First-principles data

## HgZn₂PuO₆ (No. 1)
r²SCAN results
E above hull: 91 meV per atom
cohesive energy of the solid: 4.09 eV/atom
density: 7.99 g cm⁻³
formation energy per atom including spin-orbit coupling: -1.766 eV/atom

## chkalovite (Na₂BeSi₂O₆)
r²SCAN results
hole effective mass along b: 13 m0
m*h,a: 15 m0

## CaPaCl₆ (No. 148)
r2SCAN+rVV10 results
size of the Cl NMR quadrupolar coupling CQ: 9.82 MHz
highest nuclear quadrupole resonance frequency of chlorine: 5.01 MHz

## PdAg₄Au₄ (No. 139)
r²SCAN results
small-sphere absorption in water over the 400–700 nm range: 30 μm²/μm³
small-sphere absorption in water over the 700–1350 nm range: 2.5 μm²/μm³

## ZrNi₂Cu (No. 59)
r²SCAN results
elastic tensor component C11: 276 GPa
elastic tensor component C12: 114 GPa
elastic tensor component C13: 150 GPa
elastic tensor component C22: 275 GPa
elastic tensor component C23: 115 GPa
elastic tensor component C33: 234 GPa

## InPuSnBr₆ (No. 163)
r2SCAN+rVV10 shifted to the HSE06 gap results
computed absorption onset energy minus bandgap: 0.38 eV
direct absorption edge (α = 10 μm⁻¹): 4.50 eV
direct-transition absorption coefficient α(589 nm): 0.00 per μm
maximum theoretical PV efficiency for a 0.5-micrometer-thick absorber (direct absorption only): 7.1 %

## Ti₄CuAu (No. 123)
r²SCAN results
remark: metallic, and in good metals electrons carry most of the heat
bulk modulus divided by modulus of rigidity: 2.39
longitudinal sound velocity: 5.31 km s⁻¹
sound velocity vT (shear mode): 2.75 km s⁻¹
mean acoustic wave velocity: 3.08 km s⁻¹
Debye temperature θD: 363 K
minimum phonon thermal conductivity: 0.94 W/(m K)

## SrRu2Sb2 (I4/mmm)
r²SCAN results
Fermi-level density of states: 0.31 per eV per atom